| Formula | Symmetry | Functional | Result |
|---|---|---|---|
| chromium monocarbide (CrC) | Cmcm, no. 63 | HSE06 | calculated electronic band gap 0.00 eV |
| Cr8Al3C | P422 | PET-OMat-S (machine-learned potential) | formation energy 0.27 eV per atom |